Calculated properties

Calculations on Ba replacing In (Ba(In)) in zinc-blende indium monophosphide (charge -1) with r2SCAN (remark: rough, as an atom is too loosely held to be harmonic; its structure depends on the supercell's size) yield a k_stretch(Ba–P) for the 4 nearest P atoms of 4.8 eV/Å².